Simulation summary

PBEsol predicts that zinc-blende CdSe (F-43m) (+1% uniaxial strain along [110]) has an energy relative to the unstrained cell of 0.374 meV/atom and a uniaxial stress, positive in tension of 0.436 GPa.